First-principles data

PtAuF6 (P-1, no. 2)
functional: r2SCAN
mean Bader charge on platinum atoms: 2.04 e
mean Bader charge on gold atoms: 1.29 e
mean Bader charge on fluorine atoms: -0.55 e

Rb5UF9 (Cmc2_1, no. 36)
functional: r2SCAN+U
mean Bader charge on rubidium atoms: 0.90 e
mean Bader charge on uranium atoms: 2.87 e
mean Bader charge on fluorine atoms: -0.82 e

Cr3Ga (Pm-3n, no. 223)
functional: r2SCAN
mean Bader charge on chromium atoms: 0.27 e
mean Bader charge on gallium atoms: -0.80 e

TaCoAl (P-62m, no. 189)
functional: r2SCAN
mean Bader charge on tantalum atoms: 0.85 e
mean Bader charge on cobalt atoms: -2.31 e
mean Bader charge on aluminum atoms: 1.46 e

SrCa5Bi6 (P2/m, no. 10)
functional: r2SCAN+rVV10
mean Bader charge on strontium atoms: 1.34 e
mean Bader charge on calcium atoms: 1.37 e
mean Bader charge on bismuth atoms: -1.37 e

Ba5PtAs2O (Cmc2_1, no. 36)
functional: r2SCAN+rVV10
mean Bader charge on barium atoms: 1.30 e
mean Bader charge on platinum atoms: -1.40 e
mean Bader charge on arsenic atoms: -1.82 e
mean Bader charge on oxygen atoms: -1.44 e

AgInSnSe4 (I-4, no. 82)
functional: r2SCAN+rVV10
mean Bader charge on silver atoms: 0.30 e
mean Bader charge on indium atoms: 1.12 e
mean Bader charge on tin atoms: 1.25 e
mean Bader charge on selenium atoms: -0.67 e

BeFeGe2O6 (C2/c, no. 15)
functional: r2SCAN+U
mean Bader charge on beryllium atoms: 1.77 e
mean Bader charge on iron atoms: 1.50 e
mean Bader charge on germanium atoms: 2.52 e
mean Bader charge on oxygen atoms: -1.38 e

GdCoSi2 (Cmcm, no. 63)
functional: r2SCAN
mean Bader charge on gadolinium atoms: 1.55 e
mean Bader charge on cobalt atoms: -0.94 e
mean Bader charge on silicon atoms: -0.31 e

BaAg2Sn2 (I4/mmm, no. 139)
functional: r2SCAN
mean Bader charge on barium atoms: 1.30 e
mean Bader charge on silver atoms: -0.55 e
mean Bader charge on tin atoms: -0.10 e

Ba2Au4ZnIn3 (P-4m2, no. 115)
functional: r2SCAN
mean Bader charge on barium atoms: 1.34 e
mean Bader charge on gold atoms: -1.03 e
mean Bader charge on zinc atoms: 0.26 e
mean Bader charge on indium atoms: 0.39 e

C12H16CoN2O8 (Imm2)
functional: r2SCAN+rVV10
mean Bader charge on nitrogen atoms: -1.30 e
mean Bader charge on hydrogen atoms: 0.37 e
mean Bader charge on cobalt atoms: 1.47 e
mean Bader charge on carbon atoms: 0.45 e
mean Bader charge on oxygen atoms: -1.28 e